Computed values

PBEsol run on superlattice built from repeated rutile TiO2/ZrO2 (001) bilayers, 1 and 1 cation planes in turn, stress-free, space group Cmc21, the ideal rutile cell's axes a ≤ b (remark: the same calculation in r2SCAN+rVV10 missed its lab check; the cell is polar, so this may be a frozen ferroelectric's response; undoped rutile TiO2 comes out much too soft) finished: soft-mode frequency along a = 177 cm-1, soft-mode frequency along b = 177 cm-1, soft-mode frequency along c = 61 cm-1, soft-mode share of the ionic permittivity along a = 0.35, soft-mode share of the ionic permittivity along b = 0.35, soft-mode share of the ionic permittivity along c = 0.22
transition-state theory on rev-vdW-DF2//r²SCAN+rVV10 run on H/Ge(100)-(2×1) with H-Ge-Ge-H dimers, etch step (*Ge)GeF3 + H2O(g) → *GeH + GeF3(OH)(g) (H2O breaking the last Ge-Ge back bond; once the site has reacted with 2 HF), 1.28 nm² surface cell (remark: r2SCAN+rVV10 missed its lab check on barriers) finished: log10 of the rate of crossing the barrier in s⁻¹ (from the gas at 1 Torr, per free site, 25 °C) = -27.1, log10 of the rate of crossing the barrier in s⁻¹ (from the gas at 1 Torr, per free site, 250 °C) = -14.6, log10 of the rate of crossing the barrier in s⁻¹ (from the gas at 1 Torr, per free site, 600 °C) = -7.7, log10 of the rate constant of crossing the barrier in s⁻¹ (from the adsorbed state, 25 °C) = -22.0, log10 of the rate constant of crossing the barrier in s⁻¹ (from the adsorbed state, 250 °C) = -7.7, log10 of the rate constant of crossing the barrier in s⁻¹ (from the adsorbed state, 600 °C) = -0.1
harmonic transition-state theory on rev-vdW-DF2 run on the reaction TaCl* → Ta* + Cl* on N-terminated ε-TaN(10-11) (remark: this method missed its lab check on barriers) finished: log10 of the forward rate constant in s⁻¹ (200 °C) = 4.4, log10 of the forward rate constant in s⁻¹ (300 °C) = 5.8, log10 of the forward rate constant in s⁻¹ (400 °C) = 6.8, log10 of the backward rate constant in s⁻¹ (300 °C, per site at unit coverages) = 10.5
r²SCAN + T-matrix and Boltzmann transport run on m-HfO2, Fe at an interstitial site, q = +3, S = 3/2, without phonon–carrier scattering, n_def = 1×10²⁰ cm⁻³ (remark: this method missed its lab check on dopants that give free carriers; the defect's scattering is probably a little low; leaves out scattering by the defect's spin or reorientation; the host's anharmonic force constants fit less well than usual) finished: mean phonon-defect scattering rate from the force-constant change alone (1.5 THz) = 7.0 ns⁻¹, mean phonon-defect scattering rate from the force-constant change alone (2 THz) = 21 ns⁻¹, mean phonon-defect scattering rate from the force-constant change alone (3 THz) = 69 ns⁻¹, mean phonon-defect scattering rate from the force-constant change alone (4 THz) = 100 ns⁻¹, mean phonon-defect scattering rate from the force-constant change alone (6 THz) = 130 ns⁻¹, mean phonon-defect scattering rate from the force-constant change alone (8 THz) = 110 ns⁻¹
r²SCAN+rVV10 run on Dy-doped polar orthorhombic Hf0.5Zr0.5O2 (Pca2₁) with Dy on 12.5% of cation sites and charge-compensating vacancies on 3.12% of O sites, 0 GPa, one Hf14Zr14Dy4O62 quasirandom supercell, spatially uniform +P to −P switching, cross-plane oxygen motion through Pbcm (remark: this method missed its lab check; real films switch at far lower fields) finished: intrinsic coercive field from the path's steepest slope (forward) = 21.0 MV/cm, intrinsic coercive field from the path's steepest slope (backward) = 29.0 MV/cm
r²SCAN+rVV10 run on Sr-site co-substituted SrTiO3 perovskite (1 La + 1 Li, 4-f.u. cell), most favorable arrangement found, cell and ions relaxed, space group Cm (No. 8), referred to pseudo-cubic axes a ≤ b ≤ c (remark: not checked against measurements; the cell is polar, so this may be a frozen ferroelectric's response; omits the quantum motion that keeps real SrTiO3 non-polar; includes local shifts around the defects) finished: ionic polarization from formal charges = 32.5 μC/cm²
ωB97M-V//ωB97X-D3(BJ) run on gaseous GaCl(OMe)⁺, cation of: chloro(methoxo)gallium finished: ground-state spin multiplicity = 1
HSE06 run on wurtzite ZnO (P6_3mc, #186), complex formed by Cu at the Zn position and an O vacancy, charge +2, spin 1/2, about Cs symmetry, nucleus: Zn with 4 O at 1.94 to 2.02 Å, 2.89 Å from the atom with the most spin, mean of 2 alike (remark: the isotropic part lacks core polarization) finished: isotropic ⁶⁷Zn hyperfine coupling a = -1.30 MHz, axial ⁶⁷Zn hyperfine coupling b (A∥ = a + 2b) = -0.17 MHz
optB88-vdW//rev-vdW-DF2 run on layer of Ta adatoms on the Si-terminated (10-12) surface of TaSi2, surface cell area 1.53 nm² (remark: not checked against measurements; the surface itself rearranges; may be far too high, as forms that rebuild the surface were set aside) finished: mean formation energy per adsorbate (17.0 per nm², against Ta(s)) = 0.36 eV, mean formation energy per adsorbate (17.7 per nm², against Ta(s)) = 0.37 eV
r2SCAN run on low-density amorphous InGaZnO4 (5.53 g/cm³), Ga atom (bonded to 4 O; 3.62 Å from the defect) at interstitial H (charge -1; as H on metal; nearest metals Zn at 1.6 Å, Zn at 1.7 Å, In at 3.2 Å, In at 3.4 Å and Zn at 3.4 Å) (remark: not checked against measurements; a learned potential made the glass; usually not the lowest form at this charge; without the cell's charged background, about 0.2 eV higher per unit of positive charge; with the core hole its sign may differ) finished: initial-state Ga 1s binding-energy shift (relative to its element's mean in the defect-free film) = -0.49 eV, initial-state Ga 1s binding-energy shift (relative to the same atom without the defect) = -0.33 eV
PBEsol on r²SCAN geometries run on Rh (Fm-3m), interstitial C at the coherent twin boundary on (111) (remark: not checked against measurements) finished: segregation energy (on the lowest site in the fault, negative if bound) = 0.176 eV, segregation energy (on the lowest site near the fault, negative if bound) = 0.019 eV
LDA run on BaTiO3 with the perovskite structure, film orientation (110), biaxial strain +2%, space group Cm (No. 8), pseudocubic frame with a ≤ b (remark: not checked against measurements) finished: mean polar displacement of Ti along a = 0.094 Å, mean polar displacement of Ti along b = 0.094 Å, mean polar displacement of Ti along c = 0.136 Å
rev-vdW-DF2 run on cleavage of bromine from surface-bound MoO2Br2, with MoO2Br and Br both staying adsorbed, on Mo3Si(110) terminated by silicon (remark: it probably has a faster way to split) finished: Mo-Br distance in the transition state (breaking bond) = 4.01 Å, magnitude of the transition state's imaginary frequency (rigid slab) = 34 cm-1, net Bader charge on the adsorbate in the transition state = -2.49 e, zero-point correction to the forward barrier = -0.03 eV
r²SCAN+rVV10 run on superlattice built from repeated rutile TiO2/GeO2 (100) bilayers, 2 and 1 cation planes in turn, stress-free, space group Pnnm, the ideal rutile cell's axes (remark: this method missed its lab check; undoped rutile TiO2 comes out much too soft) finished: soft-mode frequency along a = 155 cm-1, soft-mode frequency along b = 171 cm-1, soft-mode frequency along c = 121 cm-1, soft-mode share of the ionic permittivity along a = 0.11, soft-mode share of the ionic permittivity along b = 0.15, soft-mode share of the ionic permittivity along c = 0.70
r2SCAN run on wurtzite ZnO alloyed with Be at 8.33% of the cation sites, (0001) film, equibiaxial strain -1%, one SQS realization (Zn44Be4O48), single polarization domain (remark: not checked against measurements) finished: elastic constant C11 = 223 GPa, elastic constant C12 = 133 GPa, elastic constant C13 = 117 GPa, elastic constant C33 = 252 GPa, elastic constant C44 = 40 GPa
r²SCAN on HSE06 geometries run on 4H-SiC, complex formed by N at the C position and a Si vacancy, 4H polytype, charge -2, spin 1/2, on the hexagonal site of C and the quasi-cubic site of Si, about C1 symmetry, nucleus: Si with 4 C at 1.83 to 1.90 Å, 1.83 Å from the atom with the most spin, the lower in isotropic coupling's size of 2 such finished: net spin on the atom (in its Voronoi cell) = 0.006 electrons
r2SCAN run on am-Zr61Ni39, non-spin-polarized DFT (remark: not checked against measurements; a learned potential made the glass) finished: density = 7.21 g/cm³, density of states at the Fermi level = 0.94 states/(eV atom)
HISS + one-dimensional multiphonon theory with HSE06 coupling run on α-quartz SiO2 (P3221), P on Si's site, net spin 1 μB at charge 0 and 0 μB at charge -1, in a metastable form at charge -1 (remark: one charge is never the lowest (negative U); such values missed their lab check badly, and real capture can be far faster) finished: direct multiphonon capture cross-section at 300 K (electron capture at charge 0) = 6.2e-14 cm²
PBEsol ΔSCF on HSE06 geometries run on SiO2 on Si(001) (model 2), Si atom (bonded to 4 Si at 2.33 to 2.44 Å; 1.3 Å from the defect's centre; 1.5 Å into the Si from the interface) at an O vacancy (charge 0; 0.9 Å into the Si from the interface) in a stack (remark: atoms' shifts narrowly missed their lab check; one small model of the interface; the frozen core made Si's shifts 12% too large in test molecules) finished: core-level Si 2p binding-energy shift (relative to the mean line inside the Si without the defect) = -0.16 eV, initial-state part of the Si 2p shift (relative to the mean line inside the Si without the defect) = -0.19 eV, final-state (screening) part of the Si 2p shift (relative to the mean line inside the Si without the defect) = 0.03 eV
harmonic transition-state theory on rev-vdW-DF2 run on dissociation of adsorbed CH3CHCH into adsorbed CH3CHC and H on the Al/Co-terminated CoAl(110) surface (remark: this method missed its lab check on barriers) finished: log10 of the forward rate constant in s⁻¹ (200 °C) = 11.0, log10 of the forward rate constant in s⁻¹ (300 °C) = 11.5, log10 of the forward rate constant in s⁻¹ (400 °C) = 11.9, log10 of the backward rate constant in s⁻¹ (300 °C, per site at unit coverages) = 5.8
transition-state theory on rev-vdW-DF2//r²SCAN+rVV10 run on bare Ru(0001), reaction [C4H7O2]* + Ru(EtCp)2 → EtCp* + [C4H7O2]Ru(EtCp)* (Ru(EtCp)2 = bis(ethylcyclopentadienyl)ruthenium) at a full inhibitor layer of butanoic acid (bound by nPrCOOH → C4H7O2* + ½ H2; 6.3 per nm²), 1.57 nm² cell, gas at 10 Pa (remark: not checked against measurements; a structure isn't fully relaxed; a surface atom is drawn up, over an unknown barrier; from a constrained structure, not a true saddle; its electronic state is in doubt; the final products' energy is unknown; with estimated vibrations) finished: log10 of the net rate per site in s⁻¹, ignoring competing reactions (150 °C) = -131.1, log10 of the net rate per site in s⁻¹, ignoring competing reactions (250 °C) = -106.4, log10 of the net rate per site in s⁻¹, ignoring competing reactions (350 °C) = -89.5
ωB97M-V/SMD//B3LYP-D4 run on the first intermediate in the aqueous cleavage of the Si-Si bond of SiH-Si under the dimer of a nine-atom cage cut from Si(100) and capped with H (a cluster model of silicon) by OH⁻, 3 further explicit waters, etchant at 1 mol/L, associative path; at this point: adduct finished: Si-Si Wiberg bond order (bond to the leaving group) = 0.95, intrinsic atomic orbital charge on the central Si = 0.43 e, intrinsic atomic orbital charge on the leaving Si = 0.19 e, Si-O Wiberg bond order (new bond) = 0.39
r²SCAN on r²SCAN+rVV10 geometries run on H/Si(100)-(2×1) (1 ML, one H per dimer atom), Si atom (in F2Si; bonded to 2 F, and to 2 Si of the surface) of reacted SiF2 (inserted into a surface Si-Si bond), at a coverage of 0.85/nm² (remark: other products may be lower) finished: Bader charge of Si (ground state) = 1.62 e, Bader charge of Si (with the core hole, counting its charge) = 0.89 e, adsorbate's gain of Bader electrons with the core hole (which overstates the charge transfer) = 1.50
LDA run on perovskite-type BaTiO3 in which magnesium replaces 1 of the barium atoms in 8 formula units, sp. gr. P4mm, zero-stress lattice held fixed, one domain at 0 K, pseudocubic a, b, c from shortest to longest (remark: the same calculation in r2SCAN+rVV10 missed its lab check; the cell is polar, so this may be a frozen ferroelectric's response) finished: mean static permittivity = 113, static permittivity along a = 158, static permittivity along b = 158, static permittivity along c = 23.2
rev-vdW-DF2 run on solid Ga(py)I3, molecular solid, space group: P-1, formula units per primitive cell: 2 (remark: this method missed its lab check on differences between like compounds; probably too high, as the crystal has no thermal expansion or disorder; a very soft mode may overstate the entropy and pressure) finished: sublimation entropy at 298 K and 1 bar = 207 J/(mol K)
PBE0-D3(BJ)//ωB97X-D3(BJ) run on the gas-phase dissociation TaF4(NCO) → TaF3(NCO) + F (remark: not checked against measurements) finished: bond dissociation energy at 0 K = 5.82 eV
RPBE run on SrTiO3 (Pm-3m, #221), cubic perovskite structure, in tension along [111], other stresses relaxed (remark: in r2SCAN the structure is unstable, or nearly so, even before it's strained) finished: true tensile stress (at 15% tensile strain) = 29.9 GPa, true tensile stress (at 17.5% tensile strain) = 33.4 GPa, true tensile stress (at 20% tensile strain) = 36.6 GPa, true tensile stress (at 22.5% tensile strain) = 39.4 GPa, true tensile stress (at 25% tensile strain) = 41.9 GPa, true tensile stress (at 27.5% tensile strain) = 44.0 GPa
transition-state theory on HSE06-D3(BJ)//r²SCAN+rVV10 run on amorphous Si2N2O with 1.7 NH2, 3.4 OH and 3.4 NH per nm², reaction N-H* + GeH4 → N-GeH3* + H2, 1.18 nm² cell, gas at 10 Pa (remark: r2SCAN+rVV10 missed its lab check on sticking probabilities; its edge-sharing tetrahedra may be unusually reactive; one patch of a glass that a learned potential made; the slab has a lower form; with estimated vibrations) finished: log10 of the net rate per site in s⁻¹, ignoring competing reactions (150 °C) = -17.2, log10 of the net rate per site in s⁻¹, ignoring competing reactions (250 °C) = -13.8, log10 of the net rate per site in s⁻¹, ignoring competing reactions (350 °C) = -11.4, log10 of the net rate per site in s⁻¹, ignoring competing reactions (450 °C) = -9.7
PBEsol run on Ta cluster of 2 atoms on the hydroxylated α-Al2O3(0001) surface, with 15.3 bridging OH per nm², lowest-lying isomer found, unreacted with the support (remark: the same calculation in r2SCAN+rVV10 missed its lab check; rests on an intact structure that is metastable against reacting with the surface; a cluster reacted with the surface in this method) finished: binding energy per atom against isolated adatoms (positive if bound) = 2.14 eV, energy to detach one atom as an isolated adatom = 4.28 eV, energy per atom relative to the bulk metal = 5.16 eV, binding energy per atom against free atoms (positive if bound) = 3.78 eV
LDA run on P21/c ZrO2, lattice-matched to the polar phase's (101) plane under -3% biaxial strain, in its own preferred orientation by energy (remark: not checked against measurements; the monoclinic phase is strongly distorted) finished: mean static permittivity (at fixed strain) = 23.0, static permittivity normal to the film (at fixed strain, with its long axis at about 45° to the film's normal, its twofold axis in the film's plane and the normal within its acute angle) = 21.8, mean optical permittivity = 5.30, lowest principal static permittivity (at fixed strain) = 17.9, middle principal static permittivity (at fixed strain) = 21.1, highest principal static permittivity (at fixed strain) = 30.1
PBE0-D3(BJ) run on gas-phase reaction AlH3(OH2) → AlH3 + H2O finished: Al-O distance to the leaving ligand in the reactant = 2.033 Å, total Wiberg-Mayer bond order to the leaving ligand = 0.33, relaxed force constant of the bond that breaks = 82 N/m, Bader charge on the leaving ligand in the reactant = 0.00 e, electronic dissociation energy to unrelaxed fragments = 99 kJ/mol
scalar-relativistic r²SCAN run on free pair of neutral rhodium and silver atoms, CM-frame energies, classical scattering off the repulsive wall of the lowest electronic state found (remark: not checked against measurements) finished: momentum-transfer cross section (at 100 eV) = 4.97 Å², momentum-transfer cross section (at 300 eV) = 3.19 Å², momentum-transfer cross section (at 1000 eV) = 1.84 Å², momentum-transfer cross section (at 3000 eV) = 1.02 Å²